First-principles data

When orthorhombic La3Rh4As4 in Immm, no. 71 is calculated with DFT-r2SCAN, the bare plasma frequency ω_pl is 2.24 eV, the Fermi-surface rms average of v_F is 3.29 ×10⁵ m/s, the figure of merit ρ_0λ is 35.7 ×10⁻¹⁶ Ω m², the ħω_p,min is 2.16 eV, the maximum plasma frequency is 2.37 eV and the electrical resistivity times electron mean free path (ρ·λ) for transport along the best axis is 30.0 ×10⁻¹⁶ Ω m².
When Ra2SrPaO6 in C2/m is calculated with DFT-r2SCAN, the bare plasma frequency ω_pl is 0.99 eV, the Fermi-surface rms average of v_F is 1.39 ×10⁵ m/s, the figure of merit ρ_0λ is 76.2 ×10⁻¹⁶ Ω m², the ħω_p,min is 0.93 eV, the maximum plasma frequency is 1.07 eV and the electrical resistivity times electron mean free path (ρ·λ) for transport along the best axis is 63.4 ×10⁻¹⁶ Ω m².
When SrMg3Pd in P21/m is calculated with DFT-r2SCAN, the bare plasma frequency ω_pl is 4.20 eV, the Fermi-surface rms average of v_F is 6.13 ×10⁵ m/s, the figure of merit ρ_0λ is 18.5 ×10⁻¹⁶ Ω m², the ħω_p,min is 3.75 eV, the maximum plasma frequency is 4.84 eV and the electrical resistivity times electron mean free path (ρ·λ) for transport along the best axis is 14.8 ×10⁻¹⁶ Ω m².
We ran DFT-r2SCAN on LiEuAs in Pnma and found that its bare plasma frequency ω_pl is 0.72 eV, its Fermi-surface rms average of v_F is 1.93 ×10⁵ m/s, its figure of merit ρ_0λ is 200 ×10⁻¹⁶ Ω m², its ħω_p,min is 0.65 eV, its maximum plasma frequency is 0.79 eV and its electrical resistivity times electron mean free path (ρ·λ) for transport along the best axis is 174 ×10⁻¹⁶ Ω m².
When Sr2Pt3Zn4 in Cmce is calculated with DFT-r2SCAN, the bare plasma frequency ω_pl is 3.64 eV, the Fermi-surface rms average of v_F is 5.32 ×10⁵ m/s, the figure of merit ρ_0λ is 21.5 ×10⁻¹⁶ Ω m², the ħω_p,min is 2.92 eV, the maximum plasma frequency is 4.71 eV and the electrical resistivity times electron mean free path (ρ·λ) for transport along the best axis is 14.0 ×10⁻¹⁶ Ω m².
When YNiSi in P-6m2 is calculated with DFT-r2SCAN, the bare plasma frequency ω_pl is 5.18 eV, the Fermi-surface rms average of v_F is 4.58 ×10⁵ m/s, the figure of merit ρ_0λ is 9.43 ×10⁻¹⁶ Ω m², the ħω_p,min is 3.49 eV, the maximum plasma frequency is 5.85 eV and the electrical resistivity times electron mean free path (ρ·λ) for transport along the best axis is 8.06 ×10⁻¹⁶ Ω m².
We ran DFT-r2SCAN on orthorhombic Y3Pt4Ge4 in Immm, no. 71 and found that its bare plasma frequency ω_pl is 2.88 eV, its Fermi-surface rms average of v_F is 4.16 ×10⁵ m/s, its figure of merit ρ_0λ is 26.9 ×10⁻¹⁶ Ω m², its ħω_p,min is 2.25 eV, its maximum plasma frequency is 3.49 eV and its electrical resistivity times electron mean free path (ρ·λ) for transport along the best axis is 20.4 ×10⁻¹⁶ Ω m².
When Co2ZrGa Heusler alloy is calculated with DFT-r2SCAN, the bare plasma frequency ω_pl is 3.85 eV, the Fermi-surface rms average of v_F is 5.67 ×10⁵ m/s and the figure of merit ρ_0λ is 19.1 ×10⁻¹⁶ Ω m².
We ran DFT-r2SCAN on V2CoGe in P21/m and found that its bare plasma frequency ω_pl is 2.44 eV, its Fermi-surface rms average of v_F is 2.04 ×10⁵ m/s, its figure of merit ρ_0λ is 18.2 ×10⁻¹⁶ Ω m², its ħω_p,min is 2.01 eV, its maximum plasma frequency is 2.77 eV and its electrical resistivity times electron mean free path (ρ·λ) for transport along the best axis is 14.3 ×10⁻¹⁶ Ω m².
We ran r²SCAN+rVV10 on rhombohedral Y8P3Te4Se in R-3m, no. 166 and found that its bare plasma frequency ω_pl is 3.13 eV, its Fermi-surface rms average of v_F is 5.22 ×10⁵ m/s, its figure of merit ρ_0λ is 28.3 ×10⁻¹⁶ Ω m², its ħω_p,min is 2.11 eV, its maximum plasma frequency is 3.53 eV and its electrical resistivity times electron mean free path (ρ·λ) for transport along the best axis is 22.7 ×10⁻¹⁶ Ω m².
We ran r²SCAN+U on rhombohedral MnTi3(PO4)6 in R3, no. 146 and found that its bare plasma frequency ω_pl is 0.28 eV, its Fermi-surface rms average of v_F is 0.46 ×10⁵ m/s, its figure of merit ρ_0λ is 313 ×10⁻¹⁶ Ω m², its ħω_p,min is 0.27 eV, its maximum plasma frequency is 0.28 eV and its electrical resistivity times electron mean free path (ρ·λ) for transport along the best axis is 305 ×10⁻¹⁶ Ω m².
When Ba2AgIn in P4/mmm is calculated with DFT-r2SCAN, the bare plasma frequency ω_pl is 3.32 eV, the Fermi-surface rms average of v_F is 5.20 ×10⁵ m/s, the figure of merit ρ_0λ is 24.9 ×10⁻¹⁶ Ω m², the ħω_p,min is 3.24 eV, the maximum plasma frequency is 3.49 eV and the electrical resistivity times electron mean free path (ρ·λ) for transport along the best axis is 22.5 ×10⁻¹⁶ Ω m².
When La3PdAg2In3 in P-62m is calculated with DFT-r2SCAN, the bare plasma frequency ω_pl is 2.93 eV, the Fermi-surface rms average of v_F is 3.62 ×10⁵ m/s, the figure of merit ρ_0λ is 21.7 ×10⁻¹⁶ Ω m², the ħω_p,min is 2.52 eV, the maximum plasma frequency is 3.62 eV and the electrical resistivity times electron mean free path (ρ·λ) for transport along the best axis is 13.8 ×10⁻¹⁶ Ω m².
We ran DFT-r2SCAN on MoPt2Zn in P4/mmm and found that its bare plasma frequency ω_pl is 4.61 eV, its Fermi-surface rms average of v_F is 4.90 ×10⁵ m/s, its figure of merit ρ_0λ is 14.1 ×10⁻¹⁶ Ω m², its ħω_p,min is 4.43 eV, its maximum plasma frequency is 4.94 eV and its electrical resistivity times electron mean free path (ρ·λ) for transport along the best axis is 13.0 ×10⁻¹⁶ Ω m².
When orthorhombic La2Ni3Al5 in Cmc21, no. 36 is calculated with DFT-r2SCAN, the bare plasma frequency ω_pl is 2.78 eV, the Fermi-surface rms average of v_F is 2.80 ×10⁵ m/s, the figure of merit ρ_0λ is 19.6 ×10⁻¹⁶ Ω m², the ħω_p,min is 1.84 eV, the maximum plasma frequency is 3.98 eV and the electrical resistivity times electron mean free path (ρ·λ) for transport along the best axis is 10.1 ×10⁻¹⁶ Ω m².
When orthorhombic Y4ZnInO in Cmcm, no. 63 is calculated with DFT-r2SCAN, the bare plasma frequency ω_pl is 1.84 eV, the Fermi-surface rms average of v_F is 2.67 ×10⁵ m/s, the figure of merit ρ_0λ is 42.1 ×10⁻¹⁶ Ω m², the ħω_p,min is 1.62 eV, the maximum plasma frequency is 2.07 eV and the electrical resistivity times electron mean free path (ρ·λ) for transport along the best axis is 35.7 ×10⁻¹⁶ Ω m².